Calculated properties

When the monoclinic polymorph of HfO2 (space group P21/c) (pinned to the (111) surface mesh of the polar phase at -1% biaxial strain, own lowest-energy film orientation) is calculated with DFT-r2SCAN (remark: not checked against measurements; the monoclinic phase is strongly distorted), the relative energy (polar Pca2_1 film = 0) is 10.8 meV per formula unit.